Computed values

With r2SCAN, we obtain for Ca3Co4Ga4 (I-43m, no. 217) a Ca-3d N(EF) per eV per Ca atom of 0.13, a Co-3d N(EF) per eV per Co atom of 0.39, a Ga-4s N(EF) per eV per Ga atom of 0.027 and a Ga-4p N(EF) per eV per Ga atom of 0.20. With HSE06, we obtain for MnAt2O6 (P2_1, no. 4) a size of the largest magnetic moment inside any manganese atomic sphere of 4.19 μB. Calculations on MnCoRhZn (F-43m, no. 216) with r2SCAN yield an average QTAIM charge of Mn of 0.71 e, an average QTAIM charge of Co of -0.06 e, an average QTAIM charge of Rh of -0.90 e and an average QTAIM charge of Zn of 0.25 e. Calculations on ZnCrRhO4 (Imma, no. 74) with r2SCAN+U yield an electric field gradient Vzz at Zn of -0.98 ×10²¹ V/m², a zinc electric field gradient (EFG) asymmetry parameter of 0.31, a magnitude of the Zn quadrupole coupling constant of 2.88 MHz, a highest-frequency Zn NQR line of 0.849 MHz, an electric field gradient Vzz at Cr of -0.79 ×10²¹ V/m² and a chromium electric field gradient (EFG) asymmetry parameter of 0.24. Calculations on FeScIrO6 (P-31c, no. 163) with r2SCAN+U yield a net magnetic moment μ of 0.2 μB/atom. With r2SCAN+rVV10 shifted to the HSE06 gap, we obtain for RbZnScCl6 (P-31c, no. 163) a refractive index perpendicular to the c axis at 589 nm of 1.74 and a refractive index at 589 nm for light polarized along c of 1.71. Calculations on ScTaRh2Sb2 (Pmn2_1, no. 31) with r2SCAN yield a hole effective mass along a of 0.36 m0 and a hole eff. mass (c direction) of 0.66 m0. Calculations on AgCrP2S6 (P2/c, no. 13) with r2SCAN+rVV10 yield a number of electrons in occupied 4d states per Ag atom of 9.9, a VBM-referenced center of mass of the occupied Ag 4d partial DOS of -2.70 eV, a number of electrons in occupied 3d states per Cr atom of 4.7, a VBM-referenced center of mass of the occupied Cr 3d partial DOS of -2.47 eV, a number of electrons in occupied 3p states per P atom of 2.9 and a number of electrons in occupied 3p states per S atom of 4.5.